At the r²SCAN+rVV10 level, a gain peak (mostly the umbrella of CH3 bonded to Si) in the infrared difference spectrum (after less before, reacting groups only, field normal to the surface, 20 cm-1 line width) of the step SiMe3(NMe2) → SiMe3* + NMe2* on bare hexagonal-structure La<sub>2</sub>O<sub>3</sub>(0001) slab (supercell cross-section 1.2 nm²) (remark: such values missed their lab check in r2SCAN+rVV10; the product may have lower forms) shows a harmonic wavenumber of 1278 cm-1. At the rev-vdW-DF2 level, the band of the antisymmetric N-H stretch of NH2 bonded to Hf (2 modes per cell) at the reacting site after the step N-Hf(NH2)(NMe2)2* + NH3 → N-Hf(NH2)2(NMe2)* + HNMe2 (earlier: Hf(NMe2)4 binds at N-H and loses NMe2 as HNMe2, then NH3 replaces the grafted group's NMe2 with NH2, releasing HNMe2) on β-Si3N4(0001) with 6.0 NH2 and 6.0 NH per nm² (1.5 nm² cell) (remark: such values missed their lab check in r2SCAN+rVV10; the product may have lower forms) shows a harmonic wavenumber (intensity-weighted mean) of 3482 cm-1. According to rev-vdW-DF2//r²SCAN+rVV10, dicobalt hexacarbonyl tert-butylacetylene adsorbed on Si(100)-(2×1), with one F on each dimer atom (adsorbed as the whole molecule, 0.42 per square nanometre) (remark: not checked against measurements) has an adsorption energy (negative if bound) of -0.67 eV. At the harmonic transition-state theory on r²SCAN+rVV10//rev-vdW-DF2 level, the reaction RuCp2* → Ru(cyclo[CCHCHCHCH])(Cp)* + H* on Ru(10-15) precovered with 11.8 H per nm² (cell cross-section 1.69 nm^2) (remark: the same calculation in rev-vdW-DF2 missed its lab check on clean surfaces' barriers; an adsorbate's ring lies on the surface, and has nearly left its metal; may be too fast, as any rise to the separated fragments isn't counted) shows a log10 of the forward rate constant in s⁻¹ (200 °C) of 8.8, a log10 of the forward rate constant in s⁻¹ (300 °C) of 9.6 and a log10 of the forward rate constant in s⁻¹ (400 °C) of 10.1. According to HSE, a complex of a vacancy and an In substitutional in alpha-Ge (at the measured lattice, charge 0, spin 1/2, about C2h symmetry, nucleus: Ge with 4 Ge at 2.45 to 2.46 Å, 8.22 Å from the atom with the most spin, mean of 2 alike) (remark: probably depends on the cell's size; sensitive to the k-mesh) has a net spin on the atom (in its Voronoi cell) of 0.005 electrons, a net s spin on the atom (in its PAW sphere) of 0.002 electrons and a net p spin on the atom (in its PAW sphere) of 0.001 electrons. According to HSE06 on r²SCAN geometries, an O atom (of a hydroxyl; neighbours Ga at 1.94 Å (which has 5 O), In at 2.36 Å (6 O); H at 0.968 Å; 0.97 Å from the defect) at interstitial H (charge -1; as a hydroxyl; nearest metals Ga at 2.4 Å, Ga at 2.7 Å, In at 2.8 Å, In at 3.0 Å and Ga at 3.1 Å) in amorphous InGaZnO_x (In/Ga/Zn molar ratio 1/4/1) (remark: such values missed their lab check; a learned potential made the glass; metals trap two of the electrons, and in HSE06 such forms are almost never as stable as charge +1; the sign means little, as η is near 1) has a quadrupole coupling C_Q of ¹⁷O of 7.44 MHz and a field-gradient asymmetry η of 0.82. At the harmonic transition-state theory on rev-vdW-DF2 level, the reaction IrCp(CO)2* → Ir(cyclo[CCHCHCHCH])(CO)2* + H* on Ir(111) precovered with 5.0 O per nm² (cell cross-section 1.61 nm^2) (remark: this method missed its lab check on clean surfaces' barriers; may be too fast, as any rise to the separated fragments isn't counted) shows a log10 of the reaction probability per collision from the gas (300 °C, if the layer doesn't block it) of 0.0. According to r²SCAN+rVV10//rev-vdW-DF2, the decomposition of adsorbed Ta(CH<sub>3</sub>O)<sub>2</sub>(NH<sub>2</sub>) to adsorbed Ta(CH<sub>3</sub>O)<sub>2</sub>(NH) and adsorbed H on the nitrogen-terminated (10-11) face of ε-TaN (remark: this method puts whole depositions too far uphill) has a reaction energy (each species adsorbed separately) of -1.59 eV. According to HSE, a complex of S on the N site and Hf on the Al site in wurtzite AlN (charge +1, spin 1/2, about Cs symmetry, nucleus: Al with 3 N at 1.85 to 1.86 Å and 1 S at 2.21 Å, 3.75 Å from the atom with the most spin, mean of 2 alike) (remark: the isotropic part lacks core polarization) has a principal ²⁷Al hyperfine value (smallest in size) of 7.93 MHz, a principal ²⁷Al hyperfine value (middle in size) of 8.31 MHz and a principal ²⁷Al hyperfine value (largest in size) of 11.5 MHz. At the r²SCAN level, an In atom (bonded to 6 O; 3.46 Å from the defect) at interstitial H (charge -1; as H on metal; nearest metals In at 1.7 Å, In at 2.5 Å, In at 3.1 Å, In at 3.3 Å and In at 3.4 Å) in amorphous In-Zn oxide (In:Zn = 5:1) (remark: not checked against measurements; a learned potential made the glass; usually not the lowest form at this charge; includes a lasting rearrangement of the glass; without the cell's charged background, about 0.2 eV higher per unit of positive charge; with the core hole its sign may differ) shows an initial-state In 1s binding-energy shift (relative to its element's mean in the defect-free film) of -0.10 eV and an initial-state In 1s binding-energy shift (relative to the same atom without the defect) of 0.00 eV. At the PBE0-D3(BJ)//ωB97X-D3(BJ) level, the gas-phase dissociative electron attachment e⁻ + SeCl(NEt2) → SeCl + NEt2⁻ (remark: not checked against measurements) shows a thermochemical threshold energy at 0 K of 1.68 eV. At the TASK on r²SCAN geometries level, heavily phosphorus-doped β-Ga<sub>2</sub>O<sub>3</sub> (C2/m) with dopants occupying 4.17% of the gallium sites (1.6×10²¹ atoms/cm³) (r2SCAN cell dimensions of the dopant-free crystal, periodic neutral dopants on 4-coordinate sites with O ligands, local point group m, spin-orbit effects excluded) (remark: not checked against measurements; another form is close in energy, and other methods may prefer it; the conduction band edge is ill-defined) shows a shift on doping of the lowest level into which the conduction band edge splits of -1.412 eV, a spectral weight of the lowest level into which the conduction band edge splits of 29 %, a shift on doping of the second-lowest level into which the conduction band edge splits of 0.385 eV and a spectral weight of the second-lowest level into which the conduction band edge splits of 68 %. According to r²SCAN on HSE06 geometries, Ga on Si's site next to interstitial O in 4H-SiC in P63mc (4H polytype, charge 0, spin 1/2, on the quasi-cubic site of Si, about Cs symmetry, nucleus: Si with 1 O at 1.65 Å and 3 C at 1.84 to 1.85 Å, 2.63 Å from the atom with the most spin) has a net spin on the atom (in its Voronoi cell) of 0.015 electrons. At the r²SCAN on r²SCAN+rVV10 geometries level, a free-standing (0001) film of 7 cation layers cut from wurtzite (P63mc) ZnO (2×2 cell, with 2 × (OH⁻ added on the positive face and H⁺ added on the negative face), doped with 1 In for Zn and 1 N for O per 36 Å² cell, dopants in the outermost cation layer at the polarization's positive face) (remark: not checked against measurements) shows a solution energy (taking up bixbyite In2O3 and NH3 and giving off wurtzite ZnO and H2O) of 1.251 eV per In. At the r²SCAN with semicore states level, an O atom (bonded to 4 In at 2.14 to 2.38 Å) in amorphous InGaZnO_x (In/Ga/Zn molar ratio 5/1/3) (quenched sample no. 5, free of defects) (remark: such values missed their lab check; a learned potential made the glass) shows a quadrupole coupling C_Q of ¹⁷O of 1.37 MHz. At the r²SCAN ΔSCF on HSE06 geometries level, an Al atom (bonded to 4 N at 1.80 to 2.00 Å; 1.8 Å from the defect's centre; 1.3 Å into the Al0.25Ga0.75N from the interface at the N face (000-1) of Al0.25Ga0.75N) at an N dangling bond (backed by two Al and one Ga) (charge -1; 0.9 Å into the Al0.25Ga0.75N from the interface at the N face (000-1) of Al0.25Ga0.75N) in a stack of Al<sub>0.25</sub>Ga<sub>0.75</sub>N/Si<sub>3</sub>N<sub>4</sub> heterostructure formed on the polar surfaces of Al<sub>0.25</sub>Ga<sub>0.75</sub>N (remark: atoms' shifts narrowly missed their lab check; one small model of the interface; the frozen core made Al's shifts 12% off in test molecules) shows a core-level Al 2p binding-energy shift (relative to the same atom without the defect) of -1.04 eV. According to r²SCAN, a Zn atom (bonded to 5 O; 3.19 Å from the defect) at an O vacancy with one H 2.9 Å away (charge -1; as H on metal; the missing O was bonded to 3 Ga; the metals nearest to the vacant site are Ga at 1.6 Å, Ga at 1.6 Å, Ga at 2.1 Å, Ga at 3.4 Å and Ga at 3.4 Å) in amorphous oxide of Ga and Zn in the atomic ratio 5:1 (remark: such values missed their lab check; a learned potential made the glass; metals trap two of the electrons) has a quadrupole coupling C_Q of ⁶⁷Zn of 17.3 MHz and a field-gradient asymmetry η of 0.89. According to PBE0-D3(BJ)/SMD//B3LYP-D4, the aqueous oxidation of the Ge-H bond of GeH2(GeH3)-H (a cluster model of germanium) by H2O2 with F⁻ (3 more explicit waters, c(etchant) = 1 mol/L, etchant preassembled, oxidation in one step) (remark: this method missed its lab check; the change with temperature is unreliable; B3LYP-D4 and ωB97M-V disagree, so the saddle may be misplaced; ωB97M-V's barriers for Ge and SiGe are far above those from measured etch rates) has a log10 of the Eyring rate per bond in s⁻¹ (80 °C, 1 mol/L of preassociated etchant) of -8.3. According to harmonic transition-state theory on optB88-vdW//rev-vdW-DF2, the reaction Ti(CH3)Cp2* → TiCp2* + CH3* on Si/Ti-terminated Ti5Si3(0001) (remark: the same calculation in rev-vdW-DF2 missed its lab check on barriers; the program warned about an electronic state) has a log10 of the backward rate constant in s⁻¹ (300 °C, per site at unit coverages) of 0.8. At the HSE level, N on O's site next to Na on Mg's site in MgO in Fm-3m (charge -1, spin 1/2, about C4v symmetry, nucleus: O with 6 Mg at 2.08 to 2.13 Å, 3.01 Å from the atom with the most spin, mean of 4 alike) shows an isotropic ¹⁷O hyperfine coupling a of 1.74 MHz, an axial ¹⁷O hyperfine coupling b (A∥ = a + 2b) of -0.16 MHz, a quadrupole coupling eQVzz/h of ¹⁷O of 0.34 MHz, a field-gradient asymmetry η of 0.12, a net spin on the atom (in its Voronoi cell) of -0.001 electrons and a net p spin on the atom (in its PAW sphere) of -0.001 electrons. According to HSE06-D3(BJ)//r²SCAN+rVV10 with a ωB97M-V cluster correction, the reaction O-WF5* + AlMe3 → O-WMeF4* + AlMe2F (ligand swap with a co-reactant; following O-H* + WF6 → O-WF5* + HF; the grafted W is bonded to one O of the surface) on alpha-cristobalite SiO<sub>2</sub> (101) surface, single silanol coverage 4.9 /nm² (periodic surface cell, 1.63 nm²) (remark: not checked against measurements; a higher saddle may lie on the way; a lower path may exist) has an activation barrier (from the adsorbed state) of 1.02 eV, a transition-state energy (relative to the separated reactants) of -0.07 eV and a reverse barrier (from the adsorbed products) of 0.64 eV. At the ωB97M-V/SMD//B3LYP-D4 level, the aqueous cleavage of the Ge-Si bond of GeH3-SiH3 (a cluster model of SiGe) by HF with H3O⁺ (3 further explicit waters, etchant at 1 mol/L, its parts already together, direct path with no adduct) (remark: this method missed its lab check; ωB97M-V's barriers for Ge and SiGe are far above those from measured etch rates) shows a Gibbs energy barrier at 25 °C (largest rise from the reactants or any minimum reached first) of 190.7 kJ/mol and a log10 of the Eyring rate per bond in s⁻¹ (25 °C, 1 mol/L of preassociated etchant) of -20.6. At the ωB97X-V level, the transition state of the gas-phase reaction Mo(CO)5 + Si(OH)3(Si(OH)3) → Mo(Si(OH)3)2(CO)5 (singlet path; second reactant: a molecular model of an oxygen vacancy, which is an Si-Si bond; surface modeled: silica) shows a magnitude of the imaginary frequency of 88 cm-1 and a total Hirshfeld charge on the first reactant's atoms of -0.04 e. At the r²SCAN+rVV10 on r²SCAN geometries level, an extra Sc atom in hydrogenated amorphous silicon carbide (SiC:H) with 42% H (averaged over the lowest-energy site in each cell) (remark: not checked against measurements; the glass is a bond-switching model; charge or spin leaves the guest in some cells; a charge between them is left out, as it didn't stay on the guest; inside a band) shows a transition level above valence band (+3/+1) of -0.39 eV.